formula, space group, system, functional, remark, surface energy [J/m²]
GaAl3N4, Pmn21, "(100) surface, 4.7 Å film", DFT-PBE, doubtful: it includes the strain energy of another functional's geometry, 2.21